First-principles data

formula & system & theory & result \\
\hline
gaseous SnMe2(OH)⁺ & singlet, cation of: hydroxodimethyltin & ωB97X-D3(BJ) & Sn–C distance (center to ligand) 2.090 Å; Sn–O interatomic distance 1.909 Å; carbon–tin–carbon angle 137 deg; C-Sn-O bond angle (min.) 108 deg; maximum C–Sn–O valence angle 115 deg \\
gaseous SnEt⁻ & triplet, anion of: ethyltin & ωB97X-D3(BJ) & Sn–C distance (center to ligand) 2.251 Å \\
gaseous SnMeCl2⁻ & singlet, anion of: dichloro(methyl)tin & ωB97X-D3(BJ) & Sn–C interatomic distance 2.195 Å; Sn–Cl distance (center to ligand) 2.484 Å; θ_C-Sn-Cl 92 deg; chlorine–tin–chlorine angle 98 deg \\
gaseous SnPhCl3 & name: trichloro(phenyl)tin & ωB97X-D3(BJ) & Sn–C distance (center to ligand) 2.088 Å; Sn–Cl distance (center to ligand) 2.296 Å; C-Sn-Cl bond angle (min.) 111 deg; maximum C–Sn–Cl valence angle 114 deg; θ_min(Cl–Sn–Cl) 106 deg; maximum bond angle θ(Cl-Sn-Cl) 109 deg \\